At the PET-OMat-S (machine-learned potential) level, rhombohedral RuCoNiPdSi8 [R3m] shows a volume of 14.3 Å^3/atom.
According to DFT (r2SCAN), monoclinic BaCd2P2 [C2/m] has a volume of 25.7 Å^3/atom.